{"compound": "InGaAl2Sb4", "space_group": "Amm2", "method": "HLE17", "calculated direct band gap [eV]": 0.284}